Crystal  Symmetry  System  Theory  Volume [Å³ per atom]
Hf3Sn  No. 221  -  DFT (PBEsol)  21.0
Sc2S  No. 164  -  AM05  20.1
Ga3AlN3P  R3m  +1% biaxial strain in the (0001) plane  DFT (PBEsol)  13.3
GaAl2N3  No. 44  at 3 GPa  BEEF-vdW  10.9
BaRh3Sn2  No. 191  -  r2SCAN meta-GGA  21.1
Ga2Sb  No. 194  -1.2% uniaxial strain along [0001]  DFT (PBEsol)  21.2
CaRh3SnGe  No. 187  -  HSE06 hybrid DFT  18.4
In3BN3P  No. 156  -  r2SCAN+SOC  14.8
thallium(I) hexafluoroantimonate (TlSbF6)  No. 12  -  DFT (PBEsol)  19.3
GaAl3N2P2  Pm  +4.5% uniaxial strain along [001]  DFT-LDA  14.9
W2Ru2CN  No. 6  -  PET-OMat-S (machine-learned potential)  11.8
Rb4SSe  No. 123  -  PET-MAD-S 1.6+D3(BJ) (machine-learned potential)  40.0